DFT results

a-GaZnO (Ga:Zn = 5:1), O atom (bonded to 3 Ga; 3.75 Å from the defect) at interstitial H (charge +1; as a hydroxyl; nearest metals Ga at 2.4 Å, Ga at 2.4 Å, Ga at 2.6 Å, Zn at 2.7 Å and Zn at 3.1 Å) by r2SCAN (remark: such values missed their lab check; a learned potential made the glass) -> ¹⁷O quadrupole coupling constant (C_Q) 5.65 MHz, EFG asymmetry parameter η 0.89
N2O* → N2* + O* on Pt(111) by RPBE//rev-vdW-DF2 -> ETS − E(gas-phase reactant) 1.03 eV
amorphous phase of In-Ga-Zn-O with 10:1:1 cation stoichiometry, O atom (bonded to 4 In at 2.03 to 2.50 Å), defect-free, quenched sample 6 by r2SCAN with semicore states (remark: such values missed their lab check; a learned potential made the glass) -> ¹⁷O quadrupole coupling constant (C_Q) -2.88 MHz
wurtzite GaN, Mn–Be complex (Mn_Ga–Be_Ga), charge +1, Cs symmetry by PBEsol at r2SCAN's lattice -> interatomic distance d_Be–N from the defect Be, averaged over 3 adjacent N atoms 1.752 Å
a single Sb adatom at a B step (with a triangular microfacet) of Ag(111) by RPBE -> total-energy difference, adatom at the base of the step minus adatom on the terrace -0.489 eV
bare (111)-oriented Rh, band of the C-H stretch of CH3 bonded to N (the lower in wavenumber of 2 such; 2 modes per cell) at the reacting site before the step NMe2* + H* → HNMe2 (earlier: HNMe2 dissociates at a bond to H), 1.0 nm² cell by PBEsol (remark: such values missed their lab check in r2SCAN+rVV10) -> harmonic vibrational frequency (intensity-weighted average) 2692 cm-1
CH3NC(CH3)O* + O* → CH3C(O)NCH2* + OH* on Co(0001) by optB88-vdW//rev-vdW-DF2 (remark: not checked against measurements) -> ΔE of reaction with adsorbates at infinite separation 0.38 eV
hydroxylated α-Al2O3(1-102) slab bearing 4.1 terminal and 4.1 bridged OH per square nanometer of surface, band of the bend of OH bonded to three Al (the 2nd highest in wavenumber of 4 such; one mode per cell) at the reacting site after the step O-H* + SiMe3(NMe2) → O-SiMe3* + HNMe2, 1.2 nm² cell by rev-vdW-DF2 (remark: such values missed their lab check in r2SCAN+rVV10; the product may have lower forms) -> harmonic frequency 1194 cm-1
gas-phase ligand exchange TaH3Cp2 + SiH2Cl2 → TaH2Cp2Cl + SiH3Cl by r2SCAN-D4//ωB97X-D3(BJ) (remark: not checked against measurements) -> 298 K reaction enthalpy 10.5 kJ/mol
CH3 adsorbed on Ru(0001) precovered with 1.9 chd per nm², 1.59 nm² cell, chd: 1,3-cyclohexadiene by r2SCAN+rVV10//rev-vdW-DF2 (remark: the same calculation in rev-vdW-DF2 missed its lab check on clean surfaces; the clean surface's cell may differ in width) -> change in adsorbate binding energy from the clean surface (positive = weakened, negative = strengthened) 0.21 eV
amorphous SiO2 surface model (OH coverage = 4.1 nm⁻²), band of the rock of CH2 bonded to two C (mixed with the rock of CH3 bonded to C; one mode per cell) at the reacting site before the step O-H* + O-Ru(EtCp)* → (O)2Ru* + EtCpH (earlier: Ru(EtCp)(dmpd) binds at O-H and loses dmpd as Hdmpd; dmpd = 2,4-dimethylpentadienyl), 1.5 nm² cell by PBEsol (remark: such values missed their lab check in r2SCAN+rVV10; one small patch, and a learned potential made the glass) -> harmonic frequency 758 cm-1
SiOₓ glass (x = 1.5, simulated as Si44O66), one HF molecule, at one cell's bottleneck, in a ring of 7 Si and 5 O atoms, centred 2.16 Å from the nearest atom of the undisturbed glass, closest contact H to O 1.61 Å by r2SCAN+rVV10 (remark: the glass is a bond-switching model) -> jump distance 5.7 Å, maximum net displacement of a glass atom in the jump over the barrier 0.2 Å, hopping barrier for that one jump from its shallower minimum, using coarser settings 0.48 eV, diffusion barrier of that individual hop from its more stable site, with coarser settings 0.56 eV